We ran r²SCAN on the (110) surface of Fe4Co5 [I4/mmm] (11.9 Å film) and found that its WF is 4.86 eV.
We ran PBEsol on the FrCrSe2(11-20) surface [R-3m] (slab thickness = 3.9 Å) and found that its WF is 3.03 eV.